DFT results

B2 PtAl by PBEsol => density of states within about 0.2 eV of the Fermi level 0.337 states/eV per atom, mean Fermi velocity 9.365 10⁵ m/s
intermetallic RuPt (No. 123), [001], [100] shear strain component = +2.25% by PBEsol => density of states within about 0.2 eV of the Fermi level 1.337 states/eV per atom, mean Fermi velocity 4.833 10⁵ m/s, energy relative to the unstrained cell 5.239 meV/atom, shear stress 5.168 GPa